First-principles data

Formula	Symmetry	Method	Calculated width of the largest electronic gap close to EF [eV]	Calculated ε(lowest unoccupied) − ε(highest occupied) [eV]
MgGeCS	Pmm2	PBE0@PBE	1.851	1.851